r2SCAN predicts that Ir_Y in cubic yttrium oxide (space group Ia-3) (on the 8a site with 6 O neighbours at a mean 2.28 Å) has a r_min(Ir–O), charge state q = +3 of 1.97 Å, an Ir dopant offset from the lattice site at q = +3 of 0.00 Å, a r_min(Ir–O), charge state q = +1 of 2.07 Å, an Ir dopant offset from the lattice site at q = +1 of 0.00 Å, a r_min(Ir–O), charge state q = -2 of 2.17 Å and an Ir dopant offset from the lattice site at q = -2 of 0.20 Å.